Calculated properties

formula & space group & expt. & theory & incompressibility [GPa] \\
\hline
magnesium zirconium nitride Mg$_{2}$Zr$_{3}$N$_{5}$ & Immm & - & DFT-PBEsol & 218 \\
hafnium zirconium nitride Hf$_{3}$ZrN$_{4}$ & P6$_{3}$/mmc & - & DFT (r2SCAN) & 272 \\
Ca3AgCdAs2Te2 & R3m & - & DFT (r2SCAN) & 48 \\
rubidium zirconium nitride RbZr$_{2}$N$_{3}$ & P$\bar{3}$m1 & - & DFT (r2SCAN) & 136 \\
YNi2Cu3 & P6/mmm & - & DFT (r2SCAN) & 141 \\
lithium bismuth tungsten oxide LiBiW$_{2}$O$_{8}$ & P2/c & - & DFT (r2SCAN) & 86 \\
Ti$_{5}$Ta$_{3}$Al$_{2}$B$_{8}$C$_{2}$ & P6$_{3}$/mmc & - & DFT (r2SCAN) & 221 \\
MgMoN2 & P63/mmc & - & DFT (r2SCAN) & 264 \\
lutetium scandate & P$\bar{1}$ & - & DFT (r2SCAN) & 171 \\
NbCoAl intermetallic & Pnma & - & DFT (r2SCAN) & 175 \\
yttrium thorium uranium oxide Y$_{2}$Th$_{2}$UO$_{10}$ & R$\bar{3}$m & - & DFT (r2SCAN) & 185 \\
Hf2Ta2C3As & P63/mmc & - & DFT-PBEsol & 247 \\
CuZn2AlTe4 & I-42m & - & r2SCAN+rVV10 & 55 \\
zinc gallium aluminum arsenide ZnGa$_{8}$Al$_{3}$As$_{12}$ & P$\bar{4}$2m & - & DFT (r2SCAN) & 72 \\
potassium metatitanate & Cmcm & - & DFT (r2SCAN) & 62 \\
manganese cobalt nickel germanide MnCoNiGe & F$\bar{4}$3m & - & DFT (r2SCAN) & 177 \\
copper manganese oxide CuMn$_{6}$O$_{13}$ & P$\bar{1}$ & - & r2SCAN+U & 83 \\
RbV$_{3}$W$_{6}$Si$_{18}$N$_{36}$ & P$\bar{6}$m2 & - & DFT (r2SCAN) & 78 \\
tantalum selenide Ta$_{3}$Se$_{2}$ & I4/mmm & - & r2SCAN+D4 & 73 \\
Si$_{2}$O$_{3}$S & C2/m & - & r2SCAN+rVV10 & 19 \\
gallium(II) sulfide & R3m & GaS (P63/mmc): bulk modulus = 37 GPa & DFT (r2SCAN) & 25 \\
Li$_{5}$IrSn$_{2}$ intermetallic & P$\bar{4}$m2 & - & DFT (r2SCAN) & 50 \\
LaEuN3 & Cmcm & - & DFT (r2SCAN) & 107 \\
RaPd$_{5}$ intermetallic & P6/mmm & - & DFT (r2SCAN) & 107 \\
RhBi & Cmcm & - & DFT-PBEsol & 131 \\
NdMnTi2O6 & P42/nmc & - & DFT (r2SCAN) & 207 \\
zirconium titanium nitride ZrTi$_{2}$N$_{3}$ & P3$_{1}$12 & - & DFT (r2SCAN) & 275 \\
InP$_{3}$N$_{6}$ & I$\bar{4}$2d & - & DFT (r2SCAN) & 153 \\
manganese iron silicide MnFe$_{3}$Si$_{4}$ & Im$\bar{3}$m & - & DFT (r2SCAN) & 269 \\
Mn2Co2NiRhSn2 & R3m & - & DFT (r2SCAN) & 164 \\
Mg$_{4}$N$_{2}$S & Fd$\bar{3}$m & - & r2SCAN+rVV10 & 99 \\
SrCuZnGaSe2S2 & P31 & - & DFT (r2SCAN) & 57 \\